Computed values

SrPd2Zn3 (space group No. 191); anisotropic Eliashberg theory in r²SCAN; Tc (anisotropic Eliashberg, r2SCAN, any SOC correction included) 0.3 K
SmNi2As2 (space group P4/nmm); anisotropic Eliashberg theory in r²SCAN; Tc (anisotropic Eliashberg, r2SCAN, any SOC correction included) 1.4 K
NdRhCu (space group No. 74); anisotropic Eliashberg theory in r²SCAN; Tc (anisotropic Eliashberg, r2SCAN, any SOC correction included) 0.0 K
LaAg2Zn3 (space group No. 191); anisotropic Eliashberg theory in r²SCAN; Tc (anisotropic Eliashberg, r2SCAN, any SOC correction included) 1.8 K
ScIn2Se4 (space group R-3m); anisotropic Eliashberg theory in r²SCAN; Tc (anisotropic Eliashberg, r2SCAN, any SOC correction included) 6.9 K
Zr6CoAs2 (space group No. 189); anisotropic Eliashberg theory in r²SCAN; Tc (anisotropic Eliashberg, r2SCAN, any SOC correction included) 1.6 K
Sc6Ru5 (space group No. 71); anisotropic Eliashberg theory in r²SCAN; Tc (anisotropic Eliashberg, r2SCAN, any SOC correction included) 0.0 K
perovskite LaPdO3; anisotropic Eliashberg theory in r²SCAN; Tc (anisotropic Eliashberg, r2SCAN, any SOC correction included) 9.7 K
TiCuGa2 (space group No. 123); anisotropic Eliashberg theory in r²SCAN; Tc (anisotropic Eliashberg, r2SCAN, any SOC correction included) 0.0 K
CaMg4Zn2 (space group P42/mnm); anisotropic Eliashberg theory in r²SCAN; Tc (anisotropic Eliashberg, r2SCAN, any SOC correction included) 0.4 K
Zr3ON (space group No. 148); anisotropic Eliashberg theory in r²SCAN; Tc (anisotropic Eliashberg, r2SCAN, any SOC correction included) 5.7 K
MoZn7 (space group No. 225); anisotropic Eliashberg theory in r²SCAN; Tc (anisotropic Eliashberg, r2SCAN, any SOC correction included) 0.0 K